DFT results

According to DD-PBE0 on HSE06 geometries, Ge on N's site in wurtzite AlN (P63mc) (charge +2, spin 3/2, about C3v symmetry, nucleus: Ge with 4 Al at 2.40 to 2.44 Å, part of the defect and with the most spin) (remark: the isotropic part lacks core polarization) has an isotropic ⁷³Ge hyperfine coupling a of 7.38 MHz and an axial ⁷³Ge hyperfine coupling b (A∥ = a + 2b) of 0.33 MHz.
According to B2GP-PLYP-D3(BJ)//ωB97X-D3(BJ), the gas-phase ion-pair formation e⁻ + Pt(CO)2(NCMe) → Pt(CO)2⁻ + MeCN⁺ + e⁻ (NCMe: acetonitrile) (remark: not checked against measurements) has a thermochemical threshold energy at 0 K of 11.64 eV.
According to B2GP-PLYP-D3(BJ)//ωB97X-D3(BJ), the gas-phase dissociative electron attachment e⁻ + SnH3(NHMe) → SnH3 + NHMe⁻ (remark: not checked against measurements) has a thermochemical threshold energy at 0 K of 2.46 eV.
According to optB88-vdW//r²SCAN+rVV10, an inhibitor layer of butanethiol (bound by BuSH + OH* → C4H9S* + H2O) on a-SiO2 (4.1 OH/nm²) (1.45 nm² periodic slab model) (remark: r2SCAN+rVV10 missed its lab check on layers' densities and losses; one patch of a glass that a learned potential made; the full layer is unfavourable at 200 °C and 100 Pa; the slab has a lower form; this layer may not form) has a saturation coverage (until sites run out or further molecules gain over 0.5 eV less than the first) of 3.4 molecules per nm².